Calculated properties

orthorhombic Y<sub>3</sub>CrC<sub>3</sub> (Cmcm) by r2SCAN => bare plasma frequency ω<sub>pl</sub> 2.01 eV, r.m.s. Fermi speed 2.80 ×10⁵ m/s, resistivity–mean free path product (ρλ) 36.4 ×10⁻¹⁶ Ω m², minimum plasma frequency 1.49 eV, ω<sub>p</sub>,max 2.76 eV, resistivity–mean free path product along the best axis 20.8 ×10⁻¹⁶ Ω m²
tetragonal MgPd<sub>6</sub>Pt<sub>2</sub> (P4<sub>2</sub>/mnm) by r2SCAN => principal component of the electric field gradient at the magnesium site 0.33 ×10²¹ V/m², electric field gradient asymmetry η at the magnesium nucleus 0.46, absolute value of eQV_zz/h at the magnesium nucleus 1.61 MHz, highest-frequency Mg NQR line 0.464 MHz